RuF3 adsorbed on the CH3-precovered Al-terminated RuAl(100) surface (5.6 CH3/nm²), 1.07 nm² cell | rev-vdW-DF2 (remark: the layer rearranges into a higher form than its reference, and a lower one may exist) | shortest Ru–Al bond length between adsorbate and surface 2.45 Å | nearest-neighbour distance from adsorbate Ru to surface Ru 3.01 Å | shortest F–Al bond length between adsorbate and surface 1.75 Å | longest intra-adsorbate Ru-F bond length 2.21 Å